| compound | case | theory | remark | vacuum level with the adsorbate relative to that of the adsorbate-free surface [eV] |
|---|---|---|---|---|
| hydroxylated m-ZrO₂(-111) at a bridging OH coverage of 4.5 nm⁻² | intact adsorbed SiCl4, areal coverage of 0.75 per square nanometer | r2SCAN on r2SCAN+rVV10 geometries | partly dissociated, with a bond stretched by over 18%; a bond of the surface opens | 1.02 |
| fluorinated monoclinic HfO2(001), with 7.6 bridging F per nm² | intact adsorbed NF3, coverage 0.95 per nm² | r2SCAN on r2SCAN+rVV10 geometries | one of several forms of this termination; the surface is metastable, as it has a lower form; at best metastable, as a reacted form is lower | -0.27 |
| bare GaAs(110) | intact adsorbed RuO4, coverage 0.74 per nm² | r2SCAN on r2SCAN+rVV10 geometries | partly dissociated, with a bond stretched by over 18%; a bond of the surface opens | 0.26 |
| p(2×2) asymmetric-dimer reconstruction of clean Si(100) | intact adsorbed Zr(NEtMe)4, areal coverage of 0.42 per square nanometer | r2SCAN on r2SCAN+rVV10 geometries | partly dissociated, with a bond stretched by over 18% | -1.03 |